Calculated properties

Calculations on trichloro(cyclopentadienyl)hafnium adsorbed on bare W(110) (1.13 nm² cell) with transition-state theory on optB88-vdW//r²SCAN+rVV10 (remark: not checked against measurements; the adsorbed molecule has a nearly broken bond) yield an activation energy for molecular desorption from the Arrhenius equation at 250 °C of 2.65 eV, a base-10 logarithm of the rate constant for desorption of the intact molecule in s⁻¹ at 150 °C of -13.3, a base-10 logarithm of the rate constant for desorption of the intact molecule in s⁻¹ at 250 °C of -7.2, a base-10 logarithm of the rate constant for desorption of the intact molecule in s⁻¹ at 350 °C of -3.1 and a base-10 logarithm of the rate constant for desorption of the intact molecule in s⁻¹ at 450 °C of -0.2. Calculations on CH3NCH on Al-terminated Al3Ta(110) with rev-vdW-DF2 yield a shortest C–Al bond length between adsorbate and surface of 2.04 Å, a shortest N–Al bond length between adsorbate and surface of 1.99 Å, a longest carbon-hydrogen bond length in the adsorbate of 1.11 Å and a longest carbon-nitrogen bond length in the adsorbate of 1.46 Å.